First-principles data

At the DFT (r2SCAN) level, Hf2ZrN4 (Cmcm, no. 63) shows a shear modulus G of 139 GPa and a Young modulus of 351 GPa.